First-principles data

scalar-relativistic PBE0 gives an isolated neutral B–N atom pair (lowest electronic state found, relative to the separate atoms) (remark: not checked against measurements) an interaction energy (0.05 Å apart) of 7370.6 eV, an interaction energy (0.07 Å apart) of 4737.5 eV, an interaction energy (0.1 Å apart) of 2869.7 eV, an interaction energy (0.125 Å apart) of 2044.1 eV, an interaction energy (0.15 Å apart) of 1515.7 eV and an interaction energy (0.2 Å apart) of 895.6 eV.

scalar-relativistic PBE0 predicts that an isolated neutral Fe–Mo atom pair (lowest electronic state found, relative to the separate atoms) (remark: not checked against measurements) has an interaction energy (2 Å apart) of -0.106 eV.

scalar-relativistic CCSD(T) predicts that an isolated neutral Cr–Ir atom pair (lowest electronic state found, relative to the separate atoms) (remark: not checked against measurements) has an interaction energy (0.9 Å apart) of 228.8 eV.

scalar-relativistic r2SCAN predicts that an isolated neutral Cr–Mo atom pair (lowest electronic state found, relative to the separate atoms) (remark: not checked against measurements) has an interaction energy (1.2 Å apart) of 29.91 eV, an interaction energy (1.3 Å apart) of 15.52 eV, an interaction energy (1.4 Å apart) of 7.217 eV, an interaction energy (1.5 Å apart) of 2.726 eV, an interaction energy (1.6 Å apart) of 0.513 eV and an interaction energy (1.8 Å apart) of -1.052 eV.

scalar-relativistic ωB97M-V predicts that an isolated neutral Ti–Nb atom pair (lowest electronic state found, relative to the separate atoms) (remark: not checked against measurements) has an interaction energy (0.25 Å apart) of 9411.9 eV, an interaction energy (0.3 Å apart) of 6249.1 eV, an interaction energy (0.35 Å apart) of 4234.2 eV, an interaction energy (0.4 Å apart) of 2924.2 eV, an interaction energy (0.45 Å apart) of 2095.9 eV and an interaction energy (0.5 Å apart) of 1542.4 eV.

scalar-relativistic LDA gives an isolated neutral Ni–Ga atom pair (lowest electronic state found, relative to the separate atoms) (remark: not checked against measurements) an interaction energy (2 Å apart) of -3.247 eV.

scalar-relativistic Hartree-Fock predicts that an isolated pair of neutral Ru and Tl atoms (lowest electronic state found, relative to the separate atoms) (remark: not checked against measurements; lacks spin-orbit coupling, which matters here) has an interaction energy (1.8 Å apart) of 12.23 eV, an interaction energy (2 Å apart) of 5.373 eV, an interaction energy (2.2 Å apart) of 2.266 eV and an interaction energy (2.4 Å apart) of 0.764 eV.

scalar-relativistic ωB97M-V gives an isolated neutral Kr–Sb atom pair (lowest electronic state found, relative to the separate atoms) (remark: not checked against measurements) an interaction energy (2.2 Å apart) of 3.419 eV, an interaction energy (2.4 Å apart) of 2.106 eV, an interaction energy (2.6 Å apart) of 1.526 eV, an interaction energy (2.8 Å apart) of 0.900 eV, an interaction energy (3 Å apart) of 0.485 eV and an interaction energy (3.25 Å apart) of 0.209 eV.